We ran r²SCAN on tetragonal MnPd₄ (I4/m, no. 87) and found that its E_f is -0.3 eV atom⁻¹.
We ran r2SCAN+rVV10 on neutral V(Te) in monoclinic IrOsSSbSeTe (Pc, no. 7) (μ_Te at the Te-rich limit) and found that its E_form is 4.6 eV.